Calculated properties

Zn4AsNBr2 (space group I-4, no. 82) was studied in r2SCAN, where its effective hole mass parallel to the ab plane equals 0.76 m₀ and its hole effective mass along the c axis equals 1.4 m₀.
Within r2SCAN+rVV10, Cs2Gd2Se3S (space group P3m1, no. 156) is found to have an effective hole mass parallel to the ab plane of 0.67 m₀.